Computed values

formula, symmetry, case, functional, remark, result
α-Al2O3, R-3c, "Co on Al's site, net spin 0 μB at charge 0 and 1 μB at charge -1, in a metastable form at charge -1", HISS + one-dimensional multiphonon theory with HSE06 coupling, "a lower electronic state was found; other routes probably dominate; such values missed their lab check badly, and real capture can be far faster", direct MPE hole capture cross section at 300 K (initial charge -1) 1.7e-24 cm²
4H-silicon carbide, -, "(Si(C)–H(i)) defect complex, on the hexagonal site of C, net spin 0 μB at charge +1 and 1 μB at charge 0, in a metastable form at charge +1", DD-r2SCAN + one-dimensional multiphonon theory with HSE06 coupling, "one charge is never the lowest (negative U); one vibration describes it poorly; such values missed their lab check badly, and real capture can be far faster", direct MPE hole capture cross section at 300 K (initial charge 0) 3.3e-19 cm²